First-principles data

With DFT-r2SCAN, we obtain for an O atom (bonded to 1 In and 3 Zn at 1.98 to 2.28 Å) in amorphous InZnO_x (In/Zn = 1/3) (defect-free, quenched sample 6) (remark: such values missed their lab check; a learned potential made the glass) an oxygen-17 quadrupolar coupling C_Q of 2.25 MHz and an EFG asymmetry parameter η of 0.49. Calculations on a ferroelectric o-phase (Pca21) HfO2 (001) layer between two grounded Ta-terminated TaC (111) contacts (8 cation planes thick, rock-salt TaC strained to fit the film, abrupt single-domain model, polarization counted from cubic fluorite) with PBEsol with a finer k-mesh on r²SCAN+rVV10 geometries (remark: the same calculation in r2SCAN+rVV10 missed its lab check; includes any change in the interface's bonding) yield a ferroelectric modulation of the electron barrier height (polarisation away from minus towards the electrode) of -0.77 eV. With ωB97M-V/SMD//B3LYP-D4, we obtain for the second transition state in the aqueous cleavage of the Si-N bond of Si(OSiH3)(NH2)2-NHSiH3 (a cluster model of silicon oxynitride) by HF2⁻ with NH4⁺ (3 further explicit waters, etchant at 1 mol/L, its parts already together, associative path; at this point: 2 H transfers) a Si–N(leaving group) Wiberg bond index of 0.80, an IAO partial charge of the central Si of 1.82 e and a leaving N atom charge (IAO) of -1.17 e. Calculations on Rh on Ti's site in rutile TiO2 (space group P42/mnm) (charge +1, spin 1, about Cs symmetry, nucleus: Rh with 6 O at 1.82 to 1.99 Å, part of the defect and with the most spin) with r²SCAN on HSE06 geometries yield a local spin population from Voronoi analysis of 1.016 electrons. With DD-PBE0 on HSE06 geometries, we obtain for a substitutional cobalt impurity at the titanium site in tetragonal strontium titanium trioxide (space group I4/mcm, #140) (charge -1, spin 2, about C1 symmetry, nucleus: Ti with 6 O at 1.88 to 2.05 Å, 3.89 Å from the atom with the most spin) (remark: the ground state is unsure; some of the distortion may be the host's own) a local spin population from Voronoi analysis of 0.012 electrons. With r²SCAN+rVV10//rev-vdW-DF2, we obtain for N2H4* → NH2NH* + H* on Ir(111) already carrying 7.8 × 10¹⁴ Cl adatoms/cm² (1.03 nm² cell) (remark: not checked against measurements; the layer rearranges into a higher form than its reference, and a lower one may exist; the search may have missed a lower arrangement of the layer) a reaction energy for separately adsorbed reactants and products of 0.98 eV. Calculations on a substitutional beryllium impurity at the boron site neighboring a substitutional aluminum impurity at the boron site in h-boron nitride (at the measured lattice, charge -1, atom: Be with 3 N at 1.55 to 1.62 Å, part of the defect) with DFT-r2SCAN yield a ground-state Bader charge of Be of 1.67 e. With ωB97M-V/C-PCM//B3LYP-D4, we obtain for the aqueous oxidation of the Si-Si bond of Si(SiH3)2(OH)-SiH3 (a cluster model of silicon) by H2O2 (4 further explicit waters, etchant at 1 mol/L, an alternative to the lowest path found, multistep oxidation) (remark: this method missed its lab check) a free energy of activation ΔG_act (25 °C, max. rise from reactants or any prior minimum) of 92.3 kJ mol⁻¹.